Simulation summary

We ran DFT (r2SCAN) on intermetallic Sc2Ni3Al9 (space group C2/c, No. 15) (remark: metallic, and in good metals electrons carry most of the heat) and found that its bulk modulus divided by modulus of rigidity is 1.38, its vl is 7.61 km/s, its shear wave velocity is 4.62 km/s, its Debye-averaged speed of sound is 5.10 km/s, its Debye characteristic temperature is 618 K and its minimum lattice thermal conductivity is 1.6 W/m·K. We ran DFT (r2SCAN) on intermetallic LiCaPb (space group P-6m2, No. 187) and found that its interband ε2 at 0.5 eV is 20, its interband ε2 at 0.75 eV is 8.2, its interband ε2 at 1 eV is 6.6, its interband ε2 at 1.25 eV is 12, its interband ε2 at 1.5 eV is 25 and its interband ε2 at 2 eV is 13. When intermetallic LaYNi2 (space group Pmc21, No. 26) is calculated with DFT (r2SCAN), the K0 is 70 GPa. We ran DFT (r2SCAN) on barium tantalum oxide (Ba2Ta2O7) (space group Cmcm, No. 63) and found that its K is 94.4 GPa.